Calculated properties

DFT-PBEsol gives orthorhombic Al3Sc4N7 [#71] (biaxial ε_∥ = +2.4%, (001) plane) a directionally averaged hole effective mass (harmonic mean) of 0.520 m0, an E(ε) − E(0) of 17.71 meV per atom and an average in-plane stress (tensile positive) of 11.59 GPa. revPBE gives cubic NbTl3Se4 [#217] (remark: doubtful) a directionally averaged hole effective mass (harmonic mean) of 1.112 m0. DFT-PBE predicts that orthorhombic Zn5MgSe6 [#25] (remark: doubtful: the cell isn't fully relaxed) has a directionally averaged hole effective mass (harmonic mean) of 0.246 m0. PBE+D3(BJ) predicts that trigonal Zr2Hf2S3Se5 [#156] (+3% biaxial (0001) strain at constant perpendicular cell length) has a directionally averaged hole effective mass (harmonic mean) of 0.337 m0, an E(ε) − E(0) of 18.27 meV per atom and an average in-plane stress (tensile positive) of 4.013 GPa. DFT (LDA) gives rhombohedral Ge2BiSbTe5 [#160] (remark: doubtful: the gap is so narrow that the bands may be inverted) a directionally averaged hole effective mass (harmonic mean) of 0.125 m0. DFT-PBEsol gives karrooite (magnesium dititanate) [#63] (biaxial ε_∥ = -2%, (100) plane) (remark: doubtful) a directionally averaged hole effective mass (harmonic mean) of 0.984 m0. DFT-PBE predicts that LaPb2TaO6 [C2/m] (+3% biaxial strain in the (001) plane) has a directionally averaged hole effective mass (harmonic mean) of 0.783 m0. DFT-r2SCAN predicts that BaCaTi2O6 [P4/mmm] (-0.5% uniaxial strain along [110]) (remark: doubtful) has a directionally averaged hole effective mass (harmonic mean) of 1.224 m0. DFT-r2SCAN gives cubic BiNa3Se3 [#198] (under 2 GPa pressure) a directionally averaged hole effective mass (harmonic mean) of 1.125 m0. DFT (LDA) predicts that a two-dimensional (2D) nanosheet of mercuric chloride (HgCl2) has a directionally averaged hole effective mass (harmonic mean) of 1.341 m0. DFT-PBEsol predicts that ZrHfSiO6 [P2] (at 1 GPa) (remark: doubtful) has a directionally averaged hole effective mass (harmonic mean) of 2.454 m0. PBE+D3(BJ) gives trigonal Mo2S3Se [#164] (+3% biaxial (0001) strain at constant perpendicular cell length) a directionally averaged hole effective mass (harmonic mean) of 0.714 m0, an E(ε) − E(0) of 24.60 meV per atom and an average in-plane stress (tensile positive) of 7.179 GPa. PBE+D3(BJ) predicts that rhombohedral AlInO3 [#155] (biaxial ε_∥ = +1%, (0001) plane) (remark: doubtful) has a directionally averaged hole effective mass (harmonic mean) of 1.769 m0. DFT (LDA) predicts that tetragonal Cd5SeTe4 [#82] (+4.5% strain along [110], no Poisson relaxation) has a directionally averaged hole effective mass (harmonic mean) of 0.116 m0, an E(ε) − E(0) of 13.06 meV per atom and a uniaxial stress (tension positive) of 2.793 GPa. DFT (LDA) predicts that trigonal Pb2GeSiO8 [#143] has a directionally averaged hole effective mass (harmonic mean) of 4.229 m0. DFT-r2SCAN gives monoclinic YIn3Sc4N8 [#6] (biaxial ε_∥ = +0.8%, (001) plane) (remark: doubtful) a directionally averaged hole effective mass (harmonic mean) of 0.639 m0.